Compound; Symmetry; System; Theory; Remark; Surface energy γ [J m⁻²]; observed
(001)-oriented rock salt NaI surface; -; thickness t = 12.8 Å; PET-OMat-S (machine-learned potential); -; 0.08; -
(010)-oriented LiSbSe2 surface; P2_1/m, No. 11; thickness t = 8.6 Å; rev-vdW-DF2; doubtful: it includes the strain energy of another functional's geometry; 0.29; -
In2GaSb2As; Cm; (010) surface, 6.7 Å film; DFT (r2SCAN); doubtful: it includes the strain energy of another functional's geometry; 0.53; -
AgTlTe; Pnma; (010) surface, 4.8 Å film; DFT (PBEsol); -; 0.30; -
(11-20)-oriented ordered GaP0.5As0.5 surface; P3m1, No. 156; thickness t = 3.9 Å; DFT (PBEsol); -; 0.58; -
(110)-oriented InYN2 surface; P4/mmm, No. 123; thickness t = 7.2 Å; PW91; doubtful: it includes the strain energy of another functional's geometry; 0.77; -
(001)-oriented θ-Al2O3 surface; -; thickness t = 5.5 Å; rigid-ion Morse (force field); -; 1.91; Al2O3 (phase not stated): mean surface energy 0.905 J/m² (face)
(0001)-oriented PbMgLi2 surface; P6_3/mmc, No. 194; thickness t = 4.3 Å; DFT (PBE); doubtful: it includes the strain energy of another functional's geometry; 0.41; -
(110)-oriented Zr2CN surface; P4/mmm, No. 123; thickness t = 9.2 Å; PET-MAD-S 1.6 (machine-learned potential); -; 1.61; -
SbTe2I; Pmma; (001) surface, 17.0 Å film; DFT (PBEsol); -; 0.18; -
(100)-oriented NiPt2Ti3Ge3 surface; I-4m2, No. 119; thickness t = 8.3 Å; DFT (r2SCAN); doubtful: it includes the strain energy of another functional's geometry; 2.15; -
(11-20)-oriented ZnGeAs2 surface; R3m, No. 160; thickness t = 8.0 Å; DFT (PBE); doubtful: it includes the strain energy of another functional's geometry; 0.45; -